DFT results

- Hg8Zn3MnTe12 (P1), (11-1) surface plane: r2SCAN+rVV10 surface formation energy 0.39 J/m^2
- PdPt31S32 (Immm), (103) surface plane: DFT (r2SCAN) (remark: may be polar) surface formation energy 1.09 J/m^2
- HgBeSe2 (I-42d), (102) surface: DFT (r2SCAN) surface formation energy 0.32 J/m^2
- Zr6O2N (Pnnm), (102) surface: DFT (r2SCAN) surface formation energy 1.95 J/m^2
- ordered Sb2Se1.5S1.5 (Pmc2_1), (010) surface plane: r2SCAN+rVV10 surface formation energy 0.39 J/m^2
- Rh7Pt5 (C2/m), (100) surface plane: DFT (r2SCAN) surface formation energy 2.05 J/m^2
- ordered Hf1.5Ti0.5N (Amm2), (131) surface plane: DFT (r2SCAN) surface formation energy 2.44 J/m^2
- Mo3MnB4 (Pm), (10-1) surface plane: DFT (r2SCAN) surface formation energy 2.72 J/m^2
- Th2ScGa2 (P4/mbm), (201) surface plane: DFT (r2SCAN) surface formation energy 1.34 J/m^2
- Cs3Bi2Cl6F3 (P-3m1), (0001) surface plane: DFT (r2SCAN) surface formation energy 0.10 J/m^2
- Sr2ScSbO6 (P2_1/c), (10-1) surface plane: DFT (r2SCAN) surface formation energy 1.50 J/m^2
- SmPtSi (I4_1md), (101) surface plane: DFT (r2SCAN) surface formation energy 1.48 J/m^2
- PdGa15Ge4Sb8Te4 (Cm), (311) surface plane: r2SCAN+rVV10 surface formation energy 0.70 J/m^2
- SrBi2 (P2_1/m), (001) surface plane: DFT (r2SCAN) surface formation energy 0.41 J/m^2
- Mn2FeSi (F-43m), (110) surface plane: DFT (r2SCAN) surface formation energy 2.07 J/m^2
- GaNb3O9 (Pmc21), (110) surface: DFT (r2SCAN) surface formation energy 0.89 J/m^2